Relaxed structures from a DFT study of AlClI adsorbed on Al/Cu-terminated θ-CuAl2(101)

They can include metastable forms and reference structures, such as a clean host or a free molecule. Learned potentials proposed many of the starting structures, and made any amorphous part.

A slab (Al49ClCu24I), relaxed in rev-vdW-DF2 with the first 30 atoms held:
75
Lattice="12.0884 0 0 -3.0221 11.6434 0 0 0 22.5" pbc="T T F"
Al 3.979 2.763 6
Al 10.023 2.763 6
Al 0.957 6.644 6
Al 7.001 6.644 6
Al -2.065 10.525 6
Al 3.979 10.525 6
Cu 0 1.254 6.348
Cu 6.044 1.254 6.348
Cu 3.022 5.135 6.348
Cu 9.066 5.135 6.348
Cu 0 9.016 6.348
Cu 6.044 9.016 6.348
Al 0.957 3.626 6.696
Al 7.001 3.626 6.696
Al 3.979 7.507 6.696
Al 10.023 7.507 6.696
Al 0.957 11.388 6.696
Al 7.001 11.388 6.696
Al 2.065 1.235 7.896
Al 8.11 1.235 7.896
Al -0.957 5.116 7.896
Al 5.088 5.116 7.896
Al 2.065 8.997 7.896
Al 8.11 8.997 7.896
Cu 3.022 3.607 8.244
Cu 9.066 3.607 8.244
Cu 0 7.488 8.244
Cu 6.044 7.488 8.244
Cu 3.022 11.369 8.244
Cu 9.066 11.369 8.244
Al 5.065 2.071 8.591
Al 11.103 2.073 8.578
Al 2.039 5.965 8.588
Al 8.102 5.971 8.603
Al -0.968 9.85 8.589
Al 5.067 9.841 8.586
Al 0.964 3.561 9.729
Al 6.99 3.575 9.727
Al 10.043 7.475 9.749
Al 7.012 11.316 9.737
Al 3.991 7.447 9.757
Al 0.971 11.329 9.766
Cu 3.02 2.045 10.149
Cu 6.026 5.927 10.138
Cu 3.011 9.804 10.147
Cu 9.04 2.052 10.166
Cu -0.028 5.927 10.153
Cu 9.055 9.806 10.151
Al 1.001 0.475 10.501
Al 6.992 0.506 10.529
Al 3.997 4.371 10.503
Al 10.019 4.377 10.474
Al 0.959 8.257 10.518
Al 7.01 8.256 10.503
Al 11.113 1.965 11.567
Al 2.039 5.882 11.613
Al -0.99 9.763 11.648
Al 5.074 2.011 11.68
Al 8.033 5.863 11.678
Al 5.041 9.75 11.654
Cu 3.066 0.431 12.047
Cu 9.084 0.415 11.993
Cu 0.048 4.281 11.995
Cu 6.053 4.308 12.019
Cu 3.047 8.182 12.033
Cu 9.079 8.191 12.031
Al 1.698 2.513 12.339
Al 7.814 2.655 12.348
Al -1.401 6.38 12.297
Al 1.677 10.279 12.349
Al 7.696 10.277 12.344
Al 4.691 6.393 12.356
Al -0.759 4.488 14.193
I 9.191 3.124 14.937
Cl 0.341 4.902 15.959

A slab (Al49ClCu24I), relaxed in rev-vdW-DF2 with the first 30 atoms held:
75
Lattice="12.0884 0 0 -3.0221 11.6434 0 0 0 22.5" pbc="T T F"
Al 3.979 2.763 6
Al 10.023 2.763 6
Al 0.957 6.644 6
Al 7.001 6.644 6
Al -2.065 10.525 6
Al 3.979 10.525 6
Cu 0 1.254 6.348
Cu 6.044 1.254 6.348
Cu 3.022 5.135 6.348
Cu 9.066 5.135 6.348
Cu 0 9.016 6.348
Cu 6.044 9.016 6.348
Al 0.957 3.626 6.696
Al 7.001 3.626 6.696
Al 3.979 7.507 6.696
Al 10.023 7.507 6.696
Al 0.957 11.388 6.696
Al 7.001 11.388 6.696
Al 2.065 1.235 7.896
Al 8.11 1.235 7.896
Al -0.957 5.116 7.896
Al 5.088 5.116 7.896
Al 2.065 8.997 7.896
Al 8.11 8.997 7.896
Cu 3.022 3.607 8.244
Cu 9.066 3.607 8.244
Cu 0 7.488 8.244
Cu 6.044 7.488 8.244
Cu 3.022 11.369 8.244
Cu 9.066 11.369 8.244
Al 5.068 2.086 8.585
Al 11.121 2.087 8.604
Al 2.052 5.967 8.589
Al 8.093 5.963 8.592
Al -0.983 9.833 8.579
Al 5.067 9.842 8.589
Al 0.96 11.325 9.724
Al 0.981 3.585 9.758
Al 7.015 3.564 9.756
Al 3.989 7.45 9.764
Al 10.035 7.438 9.761
Al 7.003 11.323 9.756
Cu 3.002 2.05 10.144
Cu 9.05 2.038 10.147
Cu 6.029 5.921 10.147
Cu 9.038 9.795 10.143
Cu -0.013 5.921 10.152
Cu 3.008 9.809 10.151
Al 0.952 0.481 10.474
Al 7.011 0.492 10.512
Al 3.98 4.372 10.523
Al 10.038 4.365 10.504
Al 0.977 8.244 10.502
Al 7.001 8.251 10.512
Al 5.057 2.004 11.627
Al 2.027 5.883 11.644
Al -1.012 9.729 11.603
Al 11.063 1.976 11.677
Al 8.069 5.869 11.65
Al 5.045 9.755 11.659
Cu 3.055 0.4 11.973
Cu 9.081 0.415 12.035
Cu 0.021 4.3 12.034
Cu 6.073 4.307 12.032
Cu 3.045 8.19 12.043
Cu 9.082 8.181 12.032
Al 1.608 2.459 12.313
Al 1.657 10.262 12.338
Al 7.71 2.511 12.357
Al -1.368 6.386 12.353
Al 4.686 6.399 12.352
Al 7.714 10.282 12.357
Al 2.766 0.842 14.276
Cl -1.555 11.271 15.445
I 4.514 2.171 15.531

A slab (Al49ClCu24I), relaxed in rev-vdW-DF2 with the first 30 atoms held:
75
Lattice="12.0884 0 0 -3.0221 11.6434 0 0 0 22.5" pbc="T T F"
Al 3.979 2.763 6
Al 10.023 2.763 6
Al 0.957 6.644 6
Al 7.001 6.644 6
Al -2.065 10.525 6
Al 3.979 10.525 6
Cu 0 1.254 6.348
Cu 6.044 1.254 6.348
Cu 3.022 5.135 6.348
Cu 9.066 5.135 6.348
Cu 0 9.016 6.348
Cu 6.044 9.016 6.348
Al 0.957 3.626 6.696
Al 7.001 3.626 6.696
Al 3.979 7.507 6.696
Al 10.023 7.507 6.696
Al 0.957 11.388 6.696
Al 7.001 11.388 6.696
Al 2.065 1.235 7.896
Al 8.11 1.235 7.896
Al -0.957 5.116 7.896
Al 5.088 5.116 7.896
Al 2.065 8.997 7.896
Al 8.11 8.997 7.896
Cu 3.022 3.607 8.244
Cu 9.066 3.607 8.244
Cu 0 7.488 8.244
Cu 6.044 7.488 8.244
Cu 3.022 11.369 8.244
Cu 9.066 11.369 8.244
Al 5.072 2.079 8.597
Al 11.11 2.095 8.585
Al 2.048 5.964 8.6
Al 8.096 5.969 8.573
Al -0.991 9.832 8.613
Al 5.066 9.842 8.586
Al 6.986 11.362 9.711
Al 0.968 3.565 9.757
Al 7.014 3.571 9.755
Al 10.029 7.436 9.778
Al 3.993 7.468 9.754
Al 0.963 11.323 9.76
Cu 3.006 2.043 10.149
Cu -0.01 5.917 10.141
Cu 6.014 5.931 10.139
Cu 2.996 9.807 10.147
Cu 9.044 2.053 10.159
Cu 9.03 9.782 10.189
Al 0.961 0.486 10.504
Al 6.998 0.497 10.493
Al 10.088 4.344 10.478
Al 3.997 4.369 10.494
Al 0.946 8.253 10.507
Al 6.989 8.257 10.498
Al 8.127 5.836 11.511
Al 5.035 1.994 11.639
Al 5.041 9.771 11.639
Al 11.077 1.966 11.67
Al 1.98 5.864 11.674
Al -1.006 9.755 11.672
Cu 3.04 0.422 12.034
Cu 9.046 0.442 12.038
Cu 0.025 4.275 12.039
Cu 3.011 8.2 12.025
Cu 6.122 4.331 12.052
Cu 9.052 8.169 12.125
Al 1.66 2.496 12.35
Al -1.321 6.372 12.332
Al 4.579 6.366 12.306
Al 7.716 10.4 12.271
Al 7.666 2.462 12.377
Al 1.661 10.287 12.355
Al 6.456 5.498 14.107
I 7.671 7.859 14.582
Cl 6.267 4.598 16.019

A slab (Al49ClCu24I), relaxed in rev-vdW-DF2 with the first 30 atoms held:
75
Lattice="12.0884 0 0 -3.0221 11.6434 0 0 0 22.5" pbc="T T F"
Al 3.979 2.763 6
Al 10.023 2.763 6
Al 0.957 6.644 6
Al 7.001 6.644 6
Al -2.065 10.525 6
Al 3.979 10.525 6
Cu 0 1.254 6.348
Cu 6.044 1.254 6.348
Cu 3.022 5.135 6.348
Cu 9.066 5.135 6.348
Cu 0 9.016 6.348
Cu 6.044 9.016 6.348
Al 0.957 3.626 6.696
Al 7.001 3.626 6.696
Al 3.979 7.507 6.696
Al 10.023 7.507 6.696
Al 0.957 11.388 6.696
Al 7.001 11.388 6.696
Al 2.065 1.235 7.896
Al 8.11 1.235 7.896
Al -0.957 5.116 7.896
Al 5.088 5.116 7.896
Al 2.065 8.997 7.896
Al 8.11 8.997 7.896
Cu 3.022 3.607 8.244
Cu 9.066 3.607 8.244
Cu 0 7.488 8.244
Cu 6.044 7.488 8.244
Cu 3.022 11.369 8.244
Cu 9.066 11.369 8.244
Al 5.068 2.072 8.588
Al 11.106 2.074 8.579
Al 2.04 5.965 8.59
Al 8.099 5.968 8.601
Al 5.068 9.842 8.587
Al -0.966 9.852 8.589
Al 0.964 3.562 9.731
Al 6.994 3.568 9.74
Al 10.039 7.473 9.744
Al 7.009 11.321 9.741
Al 3.992 7.446 9.759
Al 0.974 11.33 9.765
Cu 3.025 2.044 10.145
Cu 6.027 5.924 10.14
Cu 3.013 9.804 10.146
Cu 9.056 9.809 10.149
Cu 9.047 2.055 10.164
Cu -0.025 5.926 10.156
Al 1.003 0.48 10.502
Al 6.997 0.512 10.527
Al 4.004 4.366 10.508
Al 10.017 4.386 10.466
Al 0.964 8.256 10.518
Al 7.007 8.26 10.504
Al 11.117 1.962 11.577
Al 2.039 5.874 11.621
Al -0.986 9.765 11.646
Al 5.087 2.01 11.679
Al 8.039 5.871 11.672
Al 5.043 9.76 11.652
Cu 3.07 0.434 12.044
Cu 9.08 0.43 12.003
Cu 0.033 4.278 12.003
Cu 6.071 4.303 12.026
Cu 3.051 8.181 12.032
Cu 9.078 8.2 12.027
Al 1.717 2.532 12.337
Al -1.39 6.399 12.288
Al 1.683 10.282 12.348
Al 7.698 10.292 12.339
Al 7.864 2.678 12.383
Al 4.693 6.387 12.357
Al -0.996 4.401 14.126
Cl 9.178 3.325 14.562
I 0.223 4.719 16.293

A slab (Al49ClCu24I), relaxed in rev-vdW-DF2 with the first 30 atoms held:
75
Lattice="12.0884 0 0 -3.0221 11.6434 0 0 0 22.5" pbc="T T F"
Al 3.979 2.763 6
Al 10.023 2.763 6
Al 0.957 6.644 6
Al 7.001 6.644 6
Al -2.065 10.525 6
Al 3.979 10.525 6
Cu 0 1.254 6.348
Cu 6.044 1.254 6.348
Cu 3.022 5.135 6.348
Cu 9.066 5.135 6.348
Cu 0 9.016 6.348
Cu 6.044 9.016 6.348
Al 0.957 3.626 6.696
Al 7.001 3.626 6.696
Al 3.979 7.507 6.696
Al 10.023 7.507 6.696
Al 0.957 11.388 6.696
Al 7.001 11.388 6.696
Al 2.065 1.235 7.896
Al 8.11 1.235 7.896
Al -0.957 5.116 7.896
Al 5.088 5.116 7.896
Al 2.065 8.997 7.896
Al 8.11 8.997 7.896
Cu 3.022 3.607 8.244
Cu 9.066 3.607 8.244
Cu 0 7.488 8.244
Cu 6.044 7.488 8.244
Cu 3.022 11.369 8.244
Cu 9.066 11.369 8.244
Al 5.04 2.07 8.602
Al 11.115 2.073 8.582
Al 2.066 5.992 8.58
Al 8.081 5.955 8.581
Al -0.98 9.843 8.577
Al 5.083 9.854 8.603
Al 0.945 3.614 9.678
Al 10.035 7.437 9.735
Al 7.011 3.558 9.757
Al 3.997 7.451 9.766
Al 0.962 11.318 9.766
Al 7.024 11.333 9.789
Cu 9.043 2.041 10.137
Cu -0.004 5.934 10.134
Cu 2.989 2.037 10.204
Cu 6.026 5.91 10.152
Cu 3.01 9.812 10.158
Cu 9.049 9.814 10.17
Al 0.946 0.514 10.468
Al 7.014 0.496 10.511
Al 3.982 4.373 10.509
Al 10.022 4.406 10.488
Al 1.016 8.228 10.482
Al 7.023 8.21 10.475
Al 5.052 1.983 11.65
Al 11.088 2.118 11.576
Al -0.973 9.692 11.572
Al 5.019 9.749 11.637
Al 2.018 5.855 11.684
Al 8.064 5.853 11.65
Cu 6.071 4.29 12.039
Cu 0.005 4.364 12.022
Cu 9.105 8.139 12.004
Cu 3.052 8.164 12.044
Cu 3.006 0.383 12.074
Cu 9.138 0.456 12.074
Al 1.674 2.662 12.277
Al 4.679 6.368 12.35
Al 7.616 10.086 12.327
Al 1.653 10.223 12.35
Al 7.712 2.506 12.362
Al -1.34 6.408 12.361
Al 10.828 0.669 13.892
I 1.5 0.765 14.476
Cl 10.094 0.952 15.867
